First-principles data

Li2CuPO4 in Pmn2_1 by HSE06 → average volume per atom 10.2 Å3/atom
BaSrCuGaO3Se in P4/nmm by r²SCAN+rVV10 → theoretical density 6.37 g/cm3, E_hull (compound itself excluded from the hull) 10 meV/atom, E_coh per atom 5.02 eV per atom
Ti6PdZn in F4_132 by r²SCAN+rVV10 (remark: the magnetic order is undecided) → largest atomic magnetic moment 0.27 μB, spontaneous magnetization 0.00 T, magnitude of the spin polarisation of the Fermi-level density of states 0.00 %, E(lowest non-FM order) − E(FM) -2 meV per magnetic atom
Ta3Ga2C2 in R-3m by r2SCAN → E_f -0.48 eV per atom